{"compound": "LiMgPt₂Sb₂", "space_group": "I-42d", "method": "r²SCAN", "enthalpy of formation [eV per atom]": -0.72}
{"compound": "LaBiSb", "space_group": "Cmcm", "method": "r²SCAN", "magnetic moment [μB/atom]": 0.00}
{"compound": "ordered NaAsSe₀.₅S₁.₅", "space_group": "P1", "system": "start: r²SCAN", "method": "G0W0@r2SCAN", "smallest direct quasiparticle gap from G0W0 on top of r2SCAN [eV]": 2.72, "Eg,dir − Eg (G0W0 on r2SCAN) [eV]": 0.04}
{"compound": "ThCr2Si2-type ScCo₂Si₂", "method": "r²SCAN", "photon-energy span of the hyperbolic band [eV]": 0.00, "C*": 8, "lightness index L*": 71, "a* (+ red, − green)": 8, "b* value": 2, "minimum ħω_p over polarizations [eV]": 3.53}
{"compound": "SrNbO2N", "space_group": "Ima2", "method": "r²SCAN", "theoretical Kane energy at the minimum direct band gap [eV]": 0.00, "theoretical absorption onset relative to the band gap [eV]": 0.45}
{"compound": "Ge₃F₈", "space_group": "P-1", "system": "NSP calculation", "method": "r²SCAN", "enthalpy of formation [eV per atom]": -2.38}
{"compound": "La₂CuPaO₆", "space_group": "P6₃/mmc", "method": "r²SCAN", "atomic volume [Å^3/atom]": 15.8}
{"compound": "Li₂Ba₂CeO₅", "space_group": "C2/m", "system": "temperature: 300", "method": "Boltzmann equation in PET-OMat, on a structure that the potential relaxed and DFT didn't", "mean LTC at room temperature (phonon Boltzmann equation, machine-learned force field) [W/mK]": 2.93, "BTE-calculated κ_latt in the direction of easiest heat flow at room temperature (ML interatomic potential) [W/mK]": 4.10, "lowest directional lattice thermal conductivity at room temperature from the Boltzmann transport equation with a machine-learning interatomic potential [W/mK]": 2.10, "lattice thermal conductivity anisotropy ratio κ_max/κ_min at room temperature (BTE, machine-learned potential)": 1.96, "Tr(κL)/3 of the isotope-pure crystal at room temperature from the phonon Boltzmann equation with an ML interatomic potential [W/mK]": 2.95, "mode-averaged relative phonon linewidth ⟨Γ/ω⟩ (MLFF + BTE, 300 K) [%]": 4.1}